Simulation summary

| Compound | System | Theory | Remark | Smallest bonded O–Mo distance [Å] | Longest O–Mo bond length [Å] | Length of the O-Si bond to the adsorbed species [Å] |
|---|---|---|---|---|---|---|
| Mo(110), with half a layer of O in threefold hollows (2×1) | surface O atom (bonded to 3 Mo, and to Si of the adsorbate; 0.3 Å above the adsorbate-free surface's top heavy atom; one of 2 alike) beside reacted Si2Cl6 (split into Cl4Si2 (on O) and 2 × Cl (on Mo)), coverage 0.89 per nm² | r2SCAN+rVV10 | other products may be lower | 2.18 | 2.34 | 1.65 |